Simulation summary

intermetallic Ti4GaSn [P-6m2], (11-20) biaxial strain, ε = -1.5%
functional: DFT (PBEsol)
volume: 16 Å³/atom

Ti2FeIr2PdAl2 [P-4m2], -2% biaxial strain in the (001) plane
functional: r2SCAN meta-GGA
volume: 14 Å³/atom

intermetallic NbZn6Sn [P4/mmm]
functional: optB88-vdW
volume: 17 Å³/atom

intermetallic HfScTa2Ga2 [Imma]
functional: SG4
volume: 19 Å³/atom

intermetallic ZrTiNb4Mo6 [C2/m]
functional: r²SCAN+SOC
volume: 17 Å³/atom

Cd3S2Se [Immm], at 0.5 GPa
functional: DFT (PBEsol)
volume: 20 Å³/atom

GaAl3As2Bi2 [Cm]
functional: DFT (PBEsol)
volume: 27 Å³/atom

Sn7Ge4Si [P3m1]
functional: HSE06 hybrid DFT
volume: 30 Å³/atom